First-principles data

When MgZnSeTe in R3m, rhombohedral is calculated with r2SCAN meta-GGA (remark: without LO-TO splitting), the top zone-centre optical mode is 308 1/cm.
When ordered Sn0.5Ge2.5Pb in Pmm2, orthorhombic is calculated with PET-OMat-S (machine-learned potential), the lowest zone-centre optic mode frequency (negative when imaginary) is 31.79 1/cm.
When PbGe2Si5 in Pmm2 (at 2 GPa) is calculated with r2SCAN meta-GGA (remark: doubtful: the k-mesh, or the interpolation on it, may be too coarse), the refractive index at a wavelength of 589 nm is 4.699.
We ran PET-MAD-S 1.6 (machine-learned potential) on Ba2ZrTiN4 in P4mm and found that its atomic volume is 17.1 A^3/atom.
When BiAsS3 in R3m, rhombohedral is calculated with HSE06+D3, the atomic volume is 23.2 A^3/atom.
We ran DFT-LDA on PtZrSe3Te in Pm (on the lattice of HfZrSe3Te) and found that its average DOS within approximately ±0.2 eV of the Fermi level is 0.247 states/eV per atom.
When NiPt3Si8 in Pm-3m is calculated with LAK, the optical reflectivity at a wavelength of 589 nm is 33.87 %, the refractive index at a wavelength of 193 nm is 2.103 and the extinction coefficient k at 193 nm is 2.059.
We ran MACE-MPA-0 (machine-learned potential) on Nb2Mo3 in C2/m, monoclinic and found that its atomic volume is 16.6 A^3/atom.
We ran DFT (PBEsol) on ScRu2BP in Cmcm, orthorhombic and found that its atomic volume is 13.9 A^3/atom.
When Ti2NbAl9 in C2/m, monoclinic (+2% biaxial strain in the (001) plane) is calculated with r2SCAN meta-GGA, the maximum first-shell bond length around niobium is 2.927 angstrom and the lattice strain perpendicular to the (001) planes is -1.081 %.
When L21 Ni2CuSn (+2% uniaxial strain along [110]) is calculated with SOGGA11, the theoretical band-gap energy is 0.00 eV.
We ran r²SCAN+rVV10 on BaB2O3F2 in P31m, trigonal (remark: doubtful) and found that its directionally averaged hole effective mass (harmonic mean) is 1.845 mₑ.
We ran optB88-vdW on ordered Sn0.5Ge0.5Se in P4/mmm, tetragonal (remark: doubtful: it includes the strain energy of another functional's geometry) and found that its total energy with respect to the R-3m-ordered phase is 21.17 meV atom⁻¹.
We ran PET-OMat-S (machine-learned potential) on Ga3InAlN5 in R3m and found that its bulk modulus is 201 GPa.
We ran r2SCAN meta-GGA on Zr2TiS3Se3 in R3, rhombohedral (remark: doubtful: it includes the strain energy of another functional's geometry) and found that its heat of formation is -1.58 eV atom⁻¹.
We ran HSE06 hybrid DFT on ZrW2MoSi4 in C2/m, monoclinic and found that its average DOS within approximately ±0.2 eV of the Fermi level is 0.302 states/eV per atom.